Simulation summary

Calculations on monoclinic Ti7In3 (C2/m) with r2SCAN meta-GGA yield a mean Bader charge (Ti) of 0.57 e and a mean Bader charge (In) of -1.33 e.
Calculations on cubic HfTiNi4 (F-43m) with r2SCAN meta-GGA yield a mean Bader charge (Hf) of 1.50 e, a mean Bader charge (Ti) of 1.35 e and a mean Bader charge (Ni) of -0.71 e.
Calculations on orthorhombic Mg6NiRh5 (Immm) with r2SCAN meta-GGA yield a mean Bader charge (Mg) of 1.58 e, a mean Bader charge (Ni) of -1.06 e and a mean Bader charge (Rh) of -1.68 e.
Calculations on orthorhombic Sc2PdCuGa4 (Amm2) with r2SCAN meta-GGA yield a mean Bader charge (Sc) of 1.55 e, a mean Bader charge (Pd) of -1.25 e, a mean Bader charge (Cu) of -0.71 e and a mean Bader charge (Ga) of -0.29 e.
With r2SCAN meta-GGA, we obtain for monoclinic CsTi3O(PO4)(P2O7)2 (Cm) a mean Bader charge (Cs) of 0.94 e, a mean Bader charge (Ti) of 2.46 e, a mean Bader charge (P) of 3.90 e and a mean Bader charge (O) of -1.47 e.
With r2SCAN+rVV10, we obtain for triclinic Cs4PdAs2S8 (P-1) a mean Bader charge (Cs) of 0.83 e, a mean Bader charge (Pd) of 0.36 e, a mean Bader charge (As) of 1.18 e and a mean Bader charge (S) of -0.75 e.
With r2SCAN meta-GGA, we obtain for tetragonal Ca2Rh4PtSb3 (P-4m2) a mean Bader charge (Ca) of 1.45 e, a mean Bader charge (Rh) of -0.67 e, a mean Bader charge (Pt) of -0.70 e and a mean Bader charge (Sb) of 0.16 e.
Calculations on orthorhombic MgCrB14 (Imma) with r2SCAN meta-GGA yield a mean Bader charge (Mg) of 1.71 e, a mean Bader charge (Cr) of 1.15 e and a mean Bader charge (B) of -0.20 e.
With r2SCAN meta-GGA, we obtain for orthorhombic NbFe6Al5 (Immm) a mean Bader charge (Nb) of 0.82 e, a mean Bader charge (Fe) of -1.34 e and a mean Bader charge (Al) of 1.44 e.
With r2SCAN meta-GGA, we obtain for La2FeAl (Cm) a mean Bader charge (La) of 0.71 e, a mean Bader charge (Fe) of -1.91 e and a mean Bader charge (Al) of 0.49 e.
With r2SCAN+U, we obtain for monoclinic CsUCl4 (C2/c) a mean Bader charge (Cs) of 0.90 e, a mean Bader charge (U) of 2.06 e and a mean Bader charge (Cl) of -0.74 e.
Calculations on monoclinic C12H9Cl2CuN3S (Cc) with r2SCAN+rVV10 yield a mean Bader charge (Cu) of 1.02 e, a mean Bader charge (C) of 0.20 e, a mean Bader charge (N) of -1.33 e, a mean Bader charge (H) of 0.14 e, a mean Bader charge (S) of 0.60 e and a mean Bader charge (Cl) of -0.64 e.